{"formula": "cubic V-Ni-Ga compound V6Ni7Ga16", "sg": "Fm-3m", "xc": "DFT (PBE)", "maximum local spin moment [μ_B]": 1.220}